First-principles data

At the LAK on r2SCAN geometries level, an O atom (bonded to 3 In and 1 Zn; 2.86 Å from the defect) at an O vacancy holding two H (charge +2; as one H on metal and a hydroxyl; the missing O was bonded to 1 In and 2 Zn; nearest metals Zn at 1.9 Å, In at 2.2 Å, Zn at 2.4 Å, In at 3.1 Å and Zn at 3.6 Å) in amorphous 2:1:3 indium-gallium-zinc oxide (remark: such values missed their lab check; a learned potential made the glass) shows a C_Q (e²qQ/h) of ¹⁷O of 3.37 MHz. According to HSE06 on r2SCAN geometries, an O atom (bonded to 2 In and 2 Zn; 3.82 Å from the defect) at an O vacancy (charge 0; the missing O was bonded to 1 In, 1 Ga and 1 Zn; nearest metals Ga at 1.5 Å, In at 1.9 Å, Zn at 3.0 Å, Zn at 3.4 Å and Zn at 3.7 Å) in low-density a-InGaZnO4 model with ρ = 5.24 g·cm⁻³ (remark: such values missed their lab check; a learned potential made the glass) has a C_Q (e²qQ/h) of ¹⁷O of 3.73 MHz. According to HSE06 on r2SCAN geometries, an O atom (bonded to 3 In; 2.73 Å from the defect) at an O vacancy holding two H (charge +2; as one H on metal and a hydroxyl; the missing O was bonded to 3 In; nearest metals In at 1.8 Å, In at 2.2 Å, In at 2.3 Å, In at 3.7 Å and In at 3.7 Å) in amorphous In-Ga oxide (In:Ga = 3:1) (remark: such values missed their lab check; a learned potential made the glass) has a C_Q (e²qQ/h) of ¹⁷O of 6.46 MHz. According to LAK on r2SCAN geometries, an O atom (bonded to 2 In and 1 Ga; 3.41 Å from the defect) at interstitial H (charge -1; as a hydroxyl; nearest metals In at 2.6 Å, In at 2.8 Å, In at 2.9 Å, Ga at 3.0 Å and In at 3.1 Å) in amorphous In-Ga-Zn oxide (In:Ga:Zn = 2:2:1) (remark: such values missed their lab check; a learned potential made the glass; the structure isn't a minimum in HSE06; metals trap two of the electrons, and in HSE06 such forms are almost never as stable as charge +1; includes a lasting rearrangement of the glass) has a C_Q (e²qQ/h) of ¹⁷O of 4.99 MHz.